Ba3BeN2S [P4/mmm] by r²SCAN -> m_h* (harmonic average over directions) 0.794 mₑ